unsupported (010) nanosheet comprising 4 cationic layers of orthorhombic Pca21-HfO2, uncapped clean surfaces, c-axis polar by r²SCAN+rVV10 (remark: not checked against measurements) → polymorph energy of the bulk from which the slab was cut, measured from the monoclinic (P21/c) bulk 44.8 meV per cation
unsupported (101) nanosheet comprising 8 cationic layers of orthorhombic Pca21-ZrO2, top and bottom surfaces each with 3 adsorbed HF per 37 Å² cell, polar direction c by PBEsol on r²SCAN+rVV10 geometries (remark: not checked against measurements) → polymorph energy of the bulk from which the slab was cut, measured from the monoclinic (P21/c) bulk 52.3 meV per cation
free-standing (011) slab of nonpolar orthorhombic (Pbcn) Hf0.5Zr0.5O2 with 5 cation layers, hkl relative to a 4.9 Å × 5.7 Å × 5.2 Å cell, alternating Hf and Zr cation planes, unpassivated by r²SCAN+rVV10 (remark: not checked against measurements) → polymorph energy of the bulk from which the slab was cut, measured from the monoclinic (P21/c) bulk 131.9 meV per cation